Calculated properties

| crystal | case | functional | remark | result |
|---|---|---|---|---|
| CH3CH(C)NCHC* + O* → CH3C(C)NCHC* + OH* on Ni(111) | - | harmonic transition-state theory on optB88-vdW//rev-vdW-DF2 | the same calculation in rev-vdW-DF2 missed its lab check on barriers | log10(kf/s⁻¹) at 200 °C, per site at unit coverages 4.6; log10(kf/s⁻¹) at 300 °C, per site at unit coverages 6.1; log10(kf/s⁻¹) at 400 °C, per site at unit coverages 7.2; log10(k_rev/s⁻¹) at 300 °C, per site at unit coverages 2.3 |
| CH3O* → HCHO* + H* on Ir(111) | - | harmonic transition-state theory on rev-vdW-DF2 | this method missed its lab check on barriers | base-10 logarithm of the forward reaction rate constant in s⁻¹ at 200 °C 11.0; base-10 logarithm of the forward reaction rate constant in s⁻¹ at 300 °C 11.3; base-10 logarithm of the forward reaction rate constant in s⁻¹ at 400 °C 11.5; log10(k_rev/s⁻¹) at 300 °C, per site at unit coverages 7.8 |
| reaction CHCHCHC* → CHCHC* + CH* on Ru/Si-terminated CsCl-type RuSi(110) | - | harmonic transition-state theory on RPBE//rev-vdW-DF2 | - | base-10 logarithm of the forward reaction rate constant in s⁻¹ at 200 °C -2.8; base-10 logarithm of the forward reaction rate constant in s⁻¹ at 300 °C 0.0; base-10 logarithm of the forward reaction rate constant in s⁻¹ at 400 °C 1.9; log10(k_rev/s⁻¹) at 300 °C, per site at unit coverages 2.6 |
| reaction Ir(CH3CH(CH2)CH3)(CO)3* → Ir(CH3C(CH2)CH3)(CO)3* + H* on Al/Ir-terminated IrAl(110) | - | harmonic transition-state theory on RPBE//rev-vdW-DF2 | further bonds break past the saddle | base-10 logarithm of the forward reaction rate constant in s⁻¹ at 200 °C 6.8; base-10 logarithm of the forward reaction rate constant in s⁻¹ at 300 °C 8.0; base-10 logarithm of the forward reaction rate constant in s⁻¹ at 400 °C 8.8; log10(k_rev/s⁻¹) at 300 °C, per site at unit coverages 6.1 |
| CCHCHC(C)O(a) → CHCHC(a) + CCO(a) on the rhodium (211) surface | - | harmonic transition-state theory on r2SCAN+rVV10//rev-vdW-DF2 | the same calculation in rev-vdW-DF2 missed its lab check on barriers; the slab's lower magnetic state isn't used | base-10 logarithm of the forward reaction rate constant in s⁻¹ at 200 °C 0.9; base-10 logarithm of the forward reaction rate constant in s⁻¹ at 300 °C 3.1; base-10 logarithm of the forward reaction rate constant in s⁻¹ at 400 °C 4.7; log10(k_rev/s⁻¹) at 300 °C, per site at unit coverages 0.8 |
| reaction SiI3CH3* → SiI2CH3* + I* on Si-terminated ZrSi2(021) (axes c < a < b) | - | harmonic transition-state theory on optB88-vdW//rev-vdW-DF2 | the same calculation in rev-vdW-DF2 missed its lab check on barriers | base-10 logarithm of the forward reaction rate constant in s⁻¹ at 200 °C 11.5; base-10 logarithm of the forward reaction rate constant in s⁻¹ at 300 °C 11.7; base-10 logarithm of the forward reaction rate constant in s⁻¹ at 400 °C 11.9; log10(k_rev/s⁻¹) at 300 °C, per site at unit coverages -3.3; log10 of the reaction probability per gas-surface collision at 300 °C 0.0 |
| the reaction Ta(NH2)Cl* → Ta(NH)Cl* + H* on N-terminated ε-TaN(10-11) | - | harmonic transition-state theory on r2SCAN+rVV10//rev-vdW-DF2 | the same calculation in rev-vdW-DF2 missed its lab check on barriers | base-10 logarithm of the forward reaction rate constant in s⁻¹ at 200 °C 5.3; base-10 logarithm of the forward reaction rate constant in s⁻¹ at 300 °C 6.7; base-10 logarithm of the forward reaction rate constant in s⁻¹ at 400 °C 7.6; log10(k_rev/s⁻¹) at 300 °C, per site at unit coverages -3.5 |
| the reaction CH2NCH2* → CH2NCH* + H* on Si-terminated tetragonal MoSi2(112) | - | harmonic transition-state theory on RPBE//rev-vdW-DF2 | - | base-10 logarithm of the forward reaction rate constant in s⁻¹ at 200 °C 1.0; base-10 logarithm of the forward reaction rate constant in s⁻¹ at 300 °C 3.1; base-10 logarithm of the forward reaction rate constant in s⁻¹ at 400 °C 4.6; log10(k_rev/s⁻¹) at 300 °C, per site at unit coverages 4.9 |
| MoOI4* → MoOI3* + I* on Mo(321) | - | harmonic transition-state theory on optB88-vdW//rev-vdW-DF2 | the same calculation in rev-vdW-DF2 missed its lab check on barriers | base-10 logarithm of the forward reaction rate constant in s⁻¹ at 200 °C 8.2; base-10 logarithm of the forward reaction rate constant in s⁻¹ at 300 °C 8.9; base-10 logarithm of the forward reaction rate constant in s⁻¹ at 400 °C 9.4; log10 of the reaction probability per gas-surface collision at 300 °C 0.0 |
| decomposition AlH2F* → AlHF* + H* over Al-terminated γ-TiAl(110) | - | harmonic transition-state theory on rev-vdW-DF2 | this method missed its lab check on barriers; a bond is so stretched that an adsorbate may be little more than its pieces | base-10 logarithm of the forward reaction rate constant in s⁻¹ at 200 °C 12.1; base-10 logarithm of the forward reaction rate constant in s⁻¹ at 300 °C 12.3; base-10 logarithm of the forward reaction rate constant in s⁻¹ at 400 °C 12.5 |
| CH2NCH* dissociation into CH2N* and CH* on the Al-terminated θ-CuAl2(001) surface | - | harmonic transition-state theory on r2SCAN+rVV10//rev-vdW-DF2 | the same calculation in rev-vdW-DF2 missed its lab check on barriers | base-10 logarithm of the forward reaction rate constant in s⁻¹ at 200 °C -0.8; base-10 logarithm of the forward reaction rate constant in s⁻¹ at 300 °C 1.6; base-10 logarithm of the forward reaction rate constant in s⁻¹ at 400 °C 3.2; log10(k_rev/s⁻¹) at 300 °C, per site at unit coverages -6.3 |
| dissociation of adsorbed C2H2 into CHC* and H* on Si-terminated Mo5Si3(110) | - | harmonic transition-state theory on optB88-vdW//rev-vdW-DF2 | the same calculation in rev-vdW-DF2 missed its lab check on barriers | base-10 logarithm of the forward reaction rate constant in s⁻¹ at 200 °C -3.1; base-10 logarithm of the forward reaction rate constant in s⁻¹ at 300 °C -0.2; base-10 logarithm of the forward reaction rate constant in s⁻¹ at 400 °C 1.9; log10(k_rev/s⁻¹) at 300 °C, per site at unit coverages 2.1; log10 of the reaction probability per gas-surface collision at 300 °C 0.0 |
| the reaction Ti(CH3)2Cp2* → Ti(CH3)Cp2* + CH3* on Si-terminated C54-TiSi2(111) | - | harmonic transition-state theory on optB88-vdW//rev-vdW-DF2 | the same calculation in rev-vdW-DF2 missed its lab check on barriers; the barrier may be too low, as DFT didn't follow the whole path | base-10 logarithm of the forward reaction rate constant in s⁻¹ at 200 °C 10.4; base-10 logarithm of the forward reaction rate constant in s⁻¹ at 300 °C 10.7; base-10 logarithm of the forward reaction rate constant in s⁻¹ at 400 °C 11.0; log10(k_rev/s⁻¹) at 300 °C, per site at unit coverages 4.8; log10 of the reaction probability per gas-surface collision at 300 °C -0.3 |
| cyclo[C(C(C)(CH3))CHCHC(CH2)CHCH]* → cyclo[C(C(C)(CH3))CHCHC(CH)CHCH]* + H* on Ru(10-11) | - | harmonic transition-state theory on RPBE//rev-vdW-DF2 | - | base-10 logarithm of the forward reaction rate constant in s⁻¹ at 200 °C 7.9; base-10 logarithm of the forward reaction rate constant in s⁻¹ at 300 °C 8.8; base-10 logarithm of the forward reaction rate constant in s⁻¹ at 400 °C 9.4; log10(k_rev/s⁻¹) at 300 °C, per site at unit coverages 8.2 |
| reaction Al(CH3CH(CH2)CH3)2* + ScCp2Cl* → Al(CH3CH(CH2)CH3)2Cl* + ScCp2* on Al/Sc-terminated Al3Sc(111) | - | harmonic transition-state theory on optB88-vdW//rev-vdW-DF2 | the same calculation in rev-vdW-DF2 missed its lab check on barriers | log10(kf/s⁻¹) at 200 °C, per site at unit coverages 7.7; log10(kf/s⁻¹) at 300 °C, per site at unit coverages 8.6; log10(kf/s⁻¹) at 400 °C, per site at unit coverages 9.2; log10(k_rev/s⁻¹) at 300 °C, per site at unit coverages 10.4 |
| reaction Ru(dmbd)(CO)2* → Ru(dmbd)(CO)* + CO* on Al-terminated RuAl(100) | dmbd: 2,3-dimethylbutadiene | harmonic transition-state theory on r2SCAN+rVV10//rev-vdW-DF2 | the same calculation in rev-vdW-DF2 missed its lab check on barriers | base-10 logarithm of the forward reaction rate constant in s⁻¹ at 200 °C 7.4; base-10 logarithm of the forward reaction rate constant in s⁻¹ at 300 °C 8.1; base-10 logarithm of the forward reaction rate constant in s⁻¹ at 400 °C 8.5; log10(k_rev/s⁻¹) at 300 °C, per site at unit coverages 6.6 |
| the reaction CHOH* → HCO* + H* on Si-terminated TaSi2(10-12) | - | harmonic transition-state theory on r2SCAN+rVV10//rev-vdW-DF2 | the same calculation in rev-vdW-DF2 missed its lab check on barriers; the surface itself rearranges | base-10 logarithm of the forward reaction rate constant in s⁻¹ at 200 °C 8.9; base-10 logarithm of the forward reaction rate constant in s⁻¹ at 300 °C 9.6; base-10 logarithm of the forward reaction rate constant in s⁻¹ at 400 °C 10.1; log10(k_rev/s⁻¹) at 300 °C, per site at unit coverages 3.0 |
| the reaction SiCl3N(CH3)2* → SiCl2N(CH3)2* + Cl* on Co/Si-terminated CoSi(100) | - | harmonic transition-state theory on rev-vdW-DF2 | this method missed its lab check on barriers; an adsorbed state has a lower form, perhaps behind a barrier; DFT didn't follow the whole path | base-10 logarithm of the forward reaction rate constant in s⁻¹ at 200 °C 8.7; base-10 logarithm of the forward reaction rate constant in s⁻¹ at 300 °C 9.1; base-10 logarithm of the forward reaction rate constant in s⁻¹ at 400 °C 9.4 |
| dissociation of adsorbed CNH2 into CNH* and H* on Si-terminated NbSi2(10-12) | - | harmonic transition-state theory on RPBE//rev-vdW-DF2 | the surface itself rearranges | base-10 logarithm of the forward reaction rate constant in s⁻¹ at 200 °C 4.5; base-10 logarithm of the forward reaction rate constant in s⁻¹ at 300 °C 6.1; base-10 logarithm of the forward reaction rate constant in s⁻¹ at 400 °C 7.2; log10(k_rev/s⁻¹) at 300 °C, per site at unit coverages 2.0 |
| dissociation of adsorbed SiCl3OC(CH3)(CHC(CH3)(O)) into adsorbed SiCl2OC(CH3)(CHC(CH3)(O)) and an adsorbed Cl atom on the Ni/Si-terminated (111) surface of NiSi | - | harmonic transition-state theory on rev-vdW-DF2 | this method missed its lab check on barriers; a lower, chelated state may have been missed; the saddle is mainly another motion than the bond's breaking | base-10 logarithm of the forward reaction rate constant in s⁻¹ at 200 °C 2.6; base-10 logarithm of the forward reaction rate constant in s⁻¹ at 300 °C 4.2; base-10 logarithm of the forward reaction rate constant in s⁻¹ at 400 °C 5.4 |
| splitting of surface-bound OH into adsorbed hydrogen and oxygen atoms on Al/Rh-terminated RhAl(110) | - | harmonic transition-state theory on RPBE//rev-vdW-DF2 | - | base-10 logarithm of the forward reaction rate constant in s⁻¹ at 200 °C 5.1; base-10 logarithm of the forward reaction rate constant in s⁻¹ at 300 °C 6.5; base-10 logarithm of the forward reaction rate constant in s⁻¹ at 400 °C 7.4; log10(k_rev/s⁻¹) at 300 °C, per site at unit coverages 3.0 |
| the reaction CCHC* → CCC* + H* on Al-terminated Al3Ti(110) | - | harmonic transition-state theory on r2SCAN+rVV10//rev-vdW-DF2 | the same calculation in rev-vdW-DF2 missed its lab check on barriers | base-10 logarithm of the forward reaction rate constant in s⁻¹ at 200 °C -1.5; base-10 logarithm of the forward reaction rate constant in s⁻¹ at 300 °C 1.1; base-10 logarithm of the forward reaction rate constant in s⁻¹ at 400 °C 2.9; log10(k_rev/s⁻¹) at 300 °C, per site at unit coverages -1.3 |
| dissociation of SiI2N(C(CH3)(NCH3))(CH3)* into SiIN(C(CH3)(NCH3))(CH3)* and I* on Si-terminated NiSi2(111) | - | harmonic transition-state theory on RPBE//rev-vdW-DF2 | no saddle was found on the path | base-10 logarithm of the forward reaction rate constant in s⁻¹ at 200 °C 13.0; base-10 logarithm of the forward reaction rate constant in s⁻¹ at 300 °C 13.1; base-10 logarithm of the forward reaction rate constant in s⁻¹ at 400 °C 13.1; log10(k_rev/s⁻¹) at 300 °C, per site at unit coverages 6.9 |
| dissociation step *Al(C2H5)Cl2 → *AlCl2 + *C2H5 on the (110) facet of NiAl terminated by both Al and Ni | - | harmonic transition-state theory on optB88-vdW//rev-vdW-DF2 | the same calculation in rev-vdW-DF2 missed its lab check on barriers | base-10 logarithm of the forward reaction rate constant in s⁻¹ at 200 °C 5.0; base-10 logarithm of the forward reaction rate constant in s⁻¹ at 300 °C 6.3; base-10 logarithm of the forward reaction rate constant in s⁻¹ at 400 °C 7.2; log10(k_rev/s⁻¹) at 300 °C, per site at unit coverages 10.3; log10 of the reaction probability per gas-surface collision at 300 °C 0.0 |
| PH3* → PH2* + H* step on the Ni-terminated δ-Ni2Si(100) slab (axes b < a < c) | - | harmonic transition-state theory on optB88-vdW//rev-vdW-DF2 | the same calculation in rev-vdW-DF2 missed its lab check on barriers | base-10 logarithm of the forward reaction rate constant in s⁻¹ at 200 °C 10.4; base-10 logarithm of the forward reaction rate constant in s⁻¹ at 300 °C 10.7; base-10 logarithm of the forward reaction rate constant in s⁻¹ at 400 °C 10.9; log10(k_rev/s⁻¹) at 300 °C, per site at unit coverages 8.6; log10 of the reaction probability per gas-surface collision at 300 °C 0.0 |
| Hf(NH)I4* → Hf(NH)I3* + I* on Hf/N-terminated HfN(100) | - | harmonic transition-state theory on r2SCAN+rVV10//rev-vdW-DF2 | the same calculation in rev-vdW-DF2 missed its lab check on barriers; the program warned about an electronic state | base-10 logarithm of the forward reaction rate constant in s⁻¹ at 200 °C 9.0; base-10 logarithm of the forward reaction rate constant in s⁻¹ at 300 °C 9.6; base-10 logarithm of the forward reaction rate constant in s⁻¹ at 400 °C 10.0; log10(k_rev/s⁻¹) at 300 °C, per site at unit coverages 0.2 |
| reaction Rh(C2H4)2(Cp)* → Rh(C2H4)2* + (Cp)* on Si-terminated MnP-type RhSi(011) (axes b < a < c) | - | harmonic transition-state theory on optB88-vdW//rev-vdW-DF2 | the same calculation in rev-vdW-DF2 missed its lab check on barriers; DFT didn't follow the whole path; the saddle is mainly another motion than the bond's breaking | base-10 logarithm of the forward reaction rate constant in s⁻¹ at 200 °C 8.1; base-10 logarithm of the forward reaction rate constant in s⁻¹ at 300 °C 9.0; base-10 logarithm of the forward reaction rate constant in s⁻¹ at 400 °C 9.7; log10(k_rev/s⁻¹) at 300 °C, per site at unit coverages -5.8; log10 of the reaction probability per gas-surface collision at 300 °C -0.4 |
| reaction Al(iPr-amd)(CH3)* → Al(iPr-amd)* + CH3* on Cu(111) | iPr-amd: N,N'-diisopropylacetamidinate | harmonic transition-state theory on rev-vdW-DF2 | this method missed its lab check on barriers | base-10 logarithm of the forward reaction rate constant in s⁻¹ at 200 °C 6.3; base-10 logarithm of the forward reaction rate constant in s⁻¹ at 300 °C 7.5; base-10 logarithm of the forward reaction rate constant in s⁻¹ at 400 °C 8.3; log10(k_rev/s⁻¹) at 300 °C, per site at unit coverages 10.4 |
| the reaction SiBrCl2* → SiBrCl* + Cl* on Si-terminated TiSi(210) (axes b < c < a) | - | harmonic transition-state theory on r2SCAN+rVV10//rev-vdW-DF2 | the same calculation in rev-vdW-DF2 missed its lab check on barriers | base-10 logarithm of the forward reaction rate constant in s⁻¹ at 200 °C 10.9; base-10 logarithm of the forward reaction rate constant in s⁻¹ at 300 °C 11.2; base-10 logarithm of the forward reaction rate constant in s⁻¹ at 400 °C 11.4; log10(k_rev/s⁻¹) at 300 °C, per site at unit coverages 10.2 |
| dissociation of adsorbed Mo(NH)Br into adsorbed Mo(NH) and Br on Mo/N-terminated β-Mo2N(001) | - | harmonic transition-state theory on r2SCAN+rVV10//rev-vdW-DF2 | the same calculation in rev-vdW-DF2 missed its lab check on barriers; the saddle has no imaginary mode on a rigid slab; the program warned about an electronic state | base-10 logarithm of the forward reaction rate constant in s⁻¹ at 200 °C 4.3; base-10 logarithm of the forward reaction rate constant in s⁻¹ at 300 °C 5.8; base-10 logarithm of the forward reaction rate constant in s⁻¹ at 400 °C 6.9 |
| the reaction Ti(N(CH3)2)3Cp(NH)* → Ti(N(CH3)2)2Cp(NH)* + N(CH3)2* on N/Ti-terminated TiN(100) | - | harmonic transition-state theory on optB88-vdW//rev-vdW-DF2 | the same calculation in rev-vdW-DF2 missed its lab check on barriers | base-10 logarithm of the forward reaction rate constant in s⁻¹ at 200 °C 12.6; base-10 logarithm of the forward reaction rate constant in s⁻¹ at 300 °C 12.6; base-10 logarithm of the forward reaction rate constant in s⁻¹ at 400 °C 12.6; log10(k_rev/s⁻¹) at 300 °C, per site at unit coverages -1.6 |
| Al(CH3)Cl* → AlCl* + CH3* on Al-terminated Al3Ta(110) | - | harmonic transition-state theory on optB88-vdW//rev-vdW-DF2 | the same calculation in rev-vdW-DF2 missed its lab check on barriers; the saddle has no imaginary mode on a rigid slab | base-10 logarithm of the forward reaction rate constant in s⁻¹ at 200 °C 5.1; base-10 logarithm of the forward reaction rate constant in s⁻¹ at 300 °C 6.5; base-10 logarithm of the forward reaction rate constant in s⁻¹ at 400 °C 7.4; log10(k_rev/s⁻¹) at 300 °C, per site at unit coverages 11.8 |